Formula & Space group & Functional & Result \\
\hline
CsTl$_{2}$CuBr$_{5}$ & No. 97 & r2SCAN+U+rVV10 & Cu-site μ$_{spin}$ magnitude (incl. SOC) 0.39 Bohr magnetons \\
HfFePd$_{6}$ & No. 123 & r²SCAN & Fe-site μ$_{spin}$ magnitude (incl. SOC) 3.66 Bohr magnetons; total spin magnetic moment with spin-orbit coupling 4.54 μB per formula unit \\
Fe5Ir & Cmmm & r²SCAN & Fe-site μ$_{spin}$ magnitude (incl. SOC) 2.93 Bohr magnetons; Ir-site μ$_{spin}$ magnitude (incl. SOC) 0.73 Bohr magnetons; total spin magnetic moment with spin-orbit coupling 14.77 μB per formula unit \\
CoTeSe & No. 198 & r²SCAN & Co-site μ$_{spin}$ magnitude (incl. SOC) 1.14 Bohr magnetons; total spin magnetic moment with spin-orbit coupling 1.00 μB per formula unit \\
TiTaPt$_{6}$ & No. 123 & r²SCAN & Ti-site μ$_{spin}$ magnitude (incl. SOC) 0.48 Bohr magnetons \\
Pb$_{2}$MnOsO$_{8}$ & No. 65 & r²SCAN & Mn-site μ$_{spin}$ magnitude (incl. SOC) 3.34 Bohr magnetons; Os-site μ$_{spin}$ magnitude (incl. SOC) 0.20 Bohr magnetons \\
Na$_{4}$Np$_{3}$TiS$_{8}$ & No. 166 & r²SCAN & Np-site μ$_{spin}$ magnitude (incl. SOC) 3.41 Bohr magnetons; Ti-site μ$_{spin}$ magnitude (incl. SOC) 1.08 Bohr magnetons; total spin magnetic moment with spin-orbit coupling 12.62 μB per formula unit \\
EuAu2Ge2 & I4/mmm & r²SCAN & Eu-site μ$_{spin}$ magnitude (incl. SOC) 6.78 Bohr magnetons \\
NiSn(BO$_{3}$)$_{2}$ & No. 148 & r2SCAN+U & Ni-site μ$_{spin}$ magnitude (incl. SOC) 1.74 Bohr magnetons; total spin magnetic moment with spin-orbit coupling 2.00 μB per formula unit \\
EuCuTeO$_{6}$ & No. 163 & r²SCAN & Eu-site μ$_{spin}$ magnitude (incl. SOC) 5.97 Bohr magnetons; Cu-site μ$_{spin}$ magnitude (incl. SOC) 1.01 Bohr magnetons \\
NiSnTaO$_{6}$ & No. 102 & r2SCAN+U & Ni-site μ$_{spin}$ magnitude (incl. SOC) 1.14 Bohr magnetons; total spin magnetic moment with spin-orbit coupling 1.00 μB per formula unit \\
Sc6CrBi2 & P-62m & r²SCAN & Sc-site μ$_{spin}$ magnitude (incl. SOC) 0.40 Bohr magnetons; Cr-site μ$_{spin}$ magnitude (incl. SOC) 3.13 Bohr magnetons; total spin magnetic moment with spin-orbit coupling 0.87 μB per formula unit \\
Ti$_{2}$PdSn & No. 139 & r²SCAN & Ti-site μ$_{spin}$ magnitude (incl. SOC) 0.86 Bohr magnetons; total spin magnetic moment with spin-orbit coupling 2.14 μB per formula unit \\
Sr2CaPaO6 & P21/c & r²SCAN & O-site μ$_{spin}$ magnitude (incl. SOC) 0.12 Bohr magnetons; total spin magnetic moment with spin-orbit coupling 0.80 μB per formula unit \\
Hf$_{6}$Co$_{5}$Ru & No. 71 & r²SCAN & Hf-site μ$_{spin}$ magnitude (incl. SOC) 0.16 Bohr magnetons; Co-site μ$_{spin}$ magnitude (incl. SOC) 1.43 Bohr magnetons; Ru-site μ$_{spin}$ magnitude (incl. SOC) 0.26 Bohr magnetons; total spin magnetic moment with spin-orbit coupling 4.93 μB per formula unit \\
CsPuRuO6 & Imma & r2SCAN+U & Pu-site μ$_{spin}$ magnitude (incl. SOC) 1.99 Bohr magnetons; Ru-site μ$_{spin}$ magnitude (incl. SOC) 1.17 Bohr magnetons; total spin magnetic moment with spin-orbit coupling 1.89 μB per formula unit \\